Computed values

single gas-phase pair of neutral Sc and Ag atoms, lowest electronic state found, relative to the separate atoms / scalar-relativistic LDA (remark: not checked against measurements) / interaction energy at a separation of 2 Å -0.554 eV / interaction energy at a separation of 2.2 Å -1.644 eV / interaction energy at a separation of 2.4 Å -2.076 eV
gas-phase protolysis Ir(MeCp)(chd) + HCOOH → Ir(HCOO)(chd) + MeCpH, MeCpH: 1-methylcyclopentadiene, chd: 1,3-cyclohexadiene / ωB97X-D3(BJ) / R_Ir–C (reacting bond in reactant 1) 2.18 angstrom / Mayer's bond order for the reacting iridium-carbon bond in the first-listed reactant 2.12 / q_Hirshfeld(Ir) in the first reactant 0.15 e / length of the reacting H–O bond in the second reactant 0.97 angstrom / H–O Mayer bond order in the second reactant (reacting bond) 0.95
cubic intermetallic Ir3Sn7 [Im-3m, no. 229], r2SCAN structure / LAK + Boltzmann transport with a constant mean free path (remark: the same calculation in r2SCAN missed its lab check; its Fermi surface is small, so slight doping could change this greatly) / ordinary low-field Hall coefficient RH at 295 K (negative for electrons) 629 ×10⁻¹⁰ m³/C
the bcc Mo(110) / 3.6 F atoms per nm² / bcc Mo(110) junction, listed from the bottom up, close-packed rows parallel / r2SCAN (remark: an idealized interface) / mean Bader net charge q of the F atoms in the interfacial layer -0.78 e / shortest fluorine-molybdenum distance 2.12 angstrom
sinoite (disilicon dinitride oxide), Al substituting for Si, charge +1, spin 1, about C1 symmetry, nucleus: Si with 1 O at 1.60 Å and 3 N at 1.70 to 1.77 Å, 1.77 Å from the atom with the most spin / PBEsol on HSE06 geometries (remark: the isotropic part lacks core polarization) / isotropic ²⁹Si hyperfine parameter A_iso 8.59 MHz / anisotropic part b of the silicon-29 hyperfine interaction (where A∥ = a + 2b) 0.16 MHz
gallium arsenide, Ga vacancy, net spin 3 μB at charge 0 and 2 μB at charge -1 / HSE06 (remark: the spin is unsure) / (0/−) defect level above the top of the valence band 0.20 eV / (0/−) defect level below the bottom of the conduction band 1.15 eV
the gas-phase reaction AlMe2(OiPr) → AlMe2(OH) + propene / PBE0-D3(BJ) (remark: not checked against measurements) / enthalpy of reaction at 298 K 66.2 kJ mol⁻¹ / reaction entropy at 298 K and 1 bar 176 J/(mol K)
non-crystalline InGaZnO4, O atom (bonded to 1 In, 1 Ga and 2 Zn; 3.16 Å from the defect) at an O vacancy holding one H (charge -1; as H on metal; the missing O was bonded to 1 Ga and 2 Zn; nearest metals Ga at 1.8 Å, Zn at 2.1 Å, In at 2.5 Å, Zn at 3.0 Å and Zn at 3.4 Å) / r2SCAN (remark: such values missed their lab check; a learned potential made the glass; metals trap two of the electrons, and in HSE06 such forms are almost never as stable as charge +1; includes a lasting rearrangement of the glass; the sign means little, as η is near 1) / C_Q(¹⁷O) -2.86 MHz / EFG asymmetry parameter η 0.96
tetragonal SnO2 (P42/mnm) doped with 5.7×10²⁰ cm⁻³ H (1.04% of the O sites), periodic array of neutral dopants, at the undoped r2SCAN lattice, no spin-orbit coupling / r2SCAN (remark: the same calculation in HSE06 missed its lab check) / c-axis optical effective mass of the undoped host at the same electron density in the rigid-band approximation 0.303 m0 / in-plane (⊥ c) electron optical mass for the rigid-band host at equal carrier concentration 0.369 m0
amorphous In-Ga-Zn-O (In:Ga:Zn = 3:1:2), O atom (bonded to 3 In and 1 Zn; 3.58 Å from the defect) at an O vacancy holding one H (charge -1; as H on metal; the missing O was bonded to 3 In and 1 Zn; nearest metals Zn at 1.7 Å, In at 2.1 Å, In at 2.4 Å, In at 2.5 Å and In at 3.5 Å) / r2SCAN (remark: not checked against measurements; a learned potential made the glass; it may ionize in a larger cell; metals trap two of the electrons, and in HSE06 such forms are almost never as stable as charge +1; without the cell's charged background, about 0.2 eV higher per unit of positive charge; with the core hole its sign may differ) / initial-state O 1s core-level binding energy shift relative to the O average in the defect-free film -0.11 eV / initial-state ΔBE(O 1s) vs. the same atom without the defect -0.14 eV
a-HfO2 with 6.7 OH groups per nm² after chemisorption of Ru(DMBD)(CO)3 as Ru(DMBD)(CO)2* with loss of CO, reaction Ru(dmbd)(CO)2* + H2 → Ru(dmbd)(CO)(H2)* + CO, 1.19 nm² cell, gas at 10 Pa / transition-state theory on rev-vdW-DF2//r2SCAN+rVV10 (remark: not checked against measurements; a higher saddle may lie on the way; one patch of a glass that a learned potential made; the ligand could probably leave far faster unaided; the precursor's own reaction is doubtful; the saddle covers only part of the step; with estimated vibrations) / log k (base 10, k in s⁻¹) for the surface reaction from the adsorbed state at 250 °C -0.4
the gas-phase ion-pair formation e⁻ + SbCl2(OEt) → SbCl(OEt)⁺ + Cl⁻ + e⁻ / ωB97M-V//ωB97X-D3(BJ) (remark: not checked against measurements) / 0 K thermochemical threshold energy 7.50 eV